With RPBE, we obtain for a single Cu adatom on Al(111) with Pd in a quarter of its top layer (remark: the same calculation in r2SCAN+rVV10 missed its lab check on metal adatoms; a lower site may have been missed; the adatom is metastable, as it's lower once it enters or rearranges the surface; the adatom is partly embedded, or the surface buckles under it; probably depends on the cell's size; the added element's arrangement is assumed) an adsorption energy from the free atom (negative if bound) of -2.624 eV.

With harmonic transition-state theory on RPBE//rev-vdW-DF2, we obtain for the reaction WHCp2* → WH(Cp)* + (Cp)* on W(110) (remark: an adsorbate's ring lies on the surface, and has nearly left its metal) a log10 of the forward rate constant in s⁻¹ (200 °C) of 11.2, a log10 of the forward rate constant in s⁻¹ (300 °C) of 11.4 and a log10 of the forward rate constant in s⁻¹ (400 °C) of 11.6.

With r²SCAN ΔSCF on r²SCAN+rVV10 geometries, we obtain for an S atom (bonded to 2 C, and to Hf of the surface) of intact adsorbed thiophene on bare monoclinic-phase HfO₂ (1̄11) substrate (at a coverage of 0.76/nm²) (remark: not checked against measurements) a core-level S 2p3/2 binding-energy shift (relative to S bonded to 2 C in gaseous thiophene) of -0.13 eV, an initial-state part of the S 2p3/2 shift (relative to S bonded to 2 C in gaseous thiophene) of 1.20 eV and a final-state (screening) part of the S 2p3/2 shift (relative to S bonded to 2 C in gaseous thiophene) of -1.33 eV.

With hybrid DFT (HSE06), we obtain for Mn_i (intralayer) in free-standing monolayer 2H-MoSe₂ (remark: the same atoms are lower as another defect; such sites, shapes and spins missed their lab check) a distance from the Mn atom to its nearest neighbour, Mo (charge +1) of 2.31 Å, a Bader charge of the Mn atom (charge +1) of 0.66 e, a net spin moment (charge 0) of 3 μB, a distance from the Mn atom to its nearest neighbour, Mo (charge 0) of 2.31 Å, a Bader charge of the Mn atom (charge 0) of 0.67 e and a distance from the Mn atom to its nearest neighbour, Se (charge -1) of 2.33 Å.